Computed values

We ran r²SCAN on La2ZnO4 (Pnma) and found that its electrons per atom (filled shells, O 2p) is 4.9 and its band centre from the valence band top (filled shells, O 2p) is -1.50 eV. When Sr₂GeS₄ (Ama2, #40) is calculated with r²SCAN+rVV10, the bulk modulus is 40 GPa. When BaSrPbO₄ (Cmcm, #63) is calculated with r²SCAN, the field gradient Vzz (Ba) is -9.29 ×10²¹ V/m², the field gradient's asymmetry (Ba) is 0.02, the quadrupole coupling size (Ba) is 53.0 MHz, the highest NQR line (Ba) is 26.5 MHz, the field gradient Vzz (Sr) is -6.30 ×10²¹ V/m² and the field gradient's asymmetry (Sr) is 0.05. When Sc2Ni3Ge (P63/mmc) is calculated with r²SCAN, the formation energy is -0.66 eV per atom. When SbO₂F (Pnna, #52) is calculated with r²SCAN, the bulk modulus is 62 GPa. We ran r²SCAN+U on Rb₃TlPu₂O₉ (P3̄m1, #164) and found that its mean Bader charge (Rb) is 0.87 e, its mean Bader charge (Tl) is 0.98 e, its mean Bader charge (Pu) is 2.70 e and its mean Bader charge (O) is -1.00 e. We ran r²SCAN+rVV10 on La₅Y₃As₈ (R3̄m, #166) and found that its electrons per atom (filled shells, La 5d) is 1.9, its electrons per atom (filled shells, La 4f) is 0.2, its band centre from the Fermi level (filled shells, La 4f) is -1.31 eV, its electrons per atom (filled shells, Y 4d) is 1.8, its electrons per atom (filled shells, As 4s) is 1.5 and its band centre from the Fermi level (filled shells, As 4s) is -9.80 eV. When Ni₃Pd₃Ge₂Si (P6̄2m, #189) is calculated with r²SCAN, the absorption of a small sphere in water (400 to 700 nm) is 15 μm²/μm³ and the absorption of a small sphere in water (700 to 1350 nm) is 4.3 μm²/μm³. When Zr₅Ge₂As (I4/mcm, #140) is calculated with r²SCAN, the mean interband ε2 from 800 to 2500 nm is 31. We ran r²SCAN on Mg₄Au₅Ge (P4/mmm, #123) and found that its width of hyperbolic range is 0.00 eV and its mean interband ε2 from 800 to 2500 nm is 56. When CaIn₇ (Fm3̄m, #225) is calculated with r²SCAN, the colour CIELAB (L*) is 95, the colour CIELAB (a*) is 1, the colour CIELAB (b*) is 1 and the colour CIELAB (C*) is 1. We ran r²SCAN on V₃Rh₂Pt₃ (Immm, #71) and found that its electrons per atom (filled shells, V 3d) is 3.8, its band centre from the Fermi level (filled shells, V 3d) is -2.15 eV, its electrons per atom (filled shells, Rh 4d) is 8.2, its band centre from the Fermi level (filled shells, Rh 4d) is -3.15 eV, its electrons per atom (filled shells, Pt 5d) is 8.9 and its band centre from the Fermi level (filled shells, Pt 5d) is -4.22 eV.